Simulation summary

VASP (PBEsol) predicts that Re-decorated Ti Σ7(21-30) boundary (2 solute atoms) has an interfacial separation energy of 4.03 J m⁻² and a solute segregation energy of -1.04 eV per solute.
r2SCAN+rVV10 predicts that RbAgCl2 (space group No. 166) has an atomic volume of 40.0 A^3/atom.
HSE06 hybrid DFT predicts that Sr11Te9Cl4 (space group No. 166) has a calculated min. direct gap of 3.38 eV.
r2SCAN meta-GGA predicts that rubidium hexafluorozirconate (space group No. 63) has a crystal density of 4.39 g/cm3, a formation energy with respect to competing phases of -16 meV atom⁻¹ and a cohesive energy per atom of 5.06 eV per atom.
r2SCAN+rVV10 gives Na2PtC2 (space group No. 164) a magnetic moment per atom of 0.00 μB/atom.
r2SCAN+rVV10 predicts that Mg2(CN2)Cl2 (space group P-3m1) has a self-trapping energy of the hole polaron of 0.56 eV and a position of the hole polaron level relative to the valence band edge of 1.45 eV.
HSE06 hybrid DFT gives RbGaH2 (space group Cmcm) a calculated band-gap energy of 1.60 eV.
RPBE predicts that the (10-12) ZrNiP surface (space group No. 194) has a RPBE-calculated nitrogen adsorption energy ΔE_N* of -1.59 eV.
r2SCAN meta-GGA gives Ba2Pt2H (space group No. 187) a magnetic moment per atom of 0.00 μB/atom.
r2SCAN+rVV10 gives TlHfSe2 (space group No. 156) a crystal density of 8.31 g/cm3, a formation energy with respect to competing phases of 41 meV atom⁻¹, a cohesive energy per atom of 4.73 eV per atom and a density of states at the Fermi level of 0.49 per eV per atom.
HSE06 hybrid DFT gives delafossite AgScO2 (space group No. 166) an atomic volume of 13.8 A^3/atom.
DFT (PBE) predicts that CsCaAl6Ge2 (space group P4/mmm) has a magnetic moment per atom of 0.00 μB/atom.
r2SCAN meta-GGA predicts that BaPbTi2O6 (space group P4mm) has an atomic volume of 13.0 A^3/atom.
r2SCAN meta-GGA gives TbRu2Al2B (space group P4/mmm) an atomic volume of 15.8 A^3/atom.
rev-vdW-DF2 gives SrMgH4 (space group No. 36) a formation enthalpy of -0.46 eV per atom.
DFT (PBEsol) gives a two-thirds H-terminated, one-third Cl-terminated Si(111) surface held at +0.5% strain (remark: counted from the hydrogen-terminated face) a surface stress change Δτ of 0.0576 N/m.